Computed values

When gaseous ZrCl4(NHMe2) (name: tetrachloro(dimethylamine)zirconium) is calculated with B2GP-PLYP-D3(BJ)//ωB97X-D3(BJ) (remark: not checked against measurements), the IE_v is 10.83 eV, the IE_ad (cation made up of loosely associated fragments) is 8.94 eV, the vertical electron affinity (VEA) is 0.66 eV, the electron affinity E(optimized neutral) − E(optimized anion) is 1.12 eV and the negative-ion vertical detachment energy is 1.47 eV. We ran ωB97M-V//ωB97X-D3(BJ) on gaseous Hf(SH)2 (name: bis(sulfanyl)hafnium) (remark: not checked against measurements) and found that its IE_v is 7.64 eV, its ionization energy (adiabatic) is 7.22 eV, its vertical electron affinity (VEA) is 1.02 eV, its electron affinity E(optimized neutral) − E(optimized anion) is 1.13 eV and its negative-ion vertical detachment energy is 1.20 eV. We ran r2SCAN-D4//ωB97X-D3(BJ) on gaseous GaH(OH2) (name: aquahydridogallium) (remark: not checked against measurements) and found that its IE_v is 7.57 eV, its ionization energy (adiabatic) is 7.22 eV, its adiabatic electron affinity (anion is a weakly bound complex of fragments) is 0.45 eV and its negative-ion vertical detachment energy (ion made up of loosely held fragments) is 0.72 eV. When gaseous HfEtCl3 (name: trichloro(ethyl)hafnium) is calculated with r2SCAN-D4//ωB97X-D3(BJ) (remark: not checked against measurements), the IE_v is 9.64 eV, the ionization energy (adiabatic) is 8.83 eV, the vertical electron affinity (VEA) is 0.27 eV, the electron affinity E(optimized neutral) − E(optimized anion) is 0.74 eV and the negative-ion vertical detachment energy is 1.83 eV.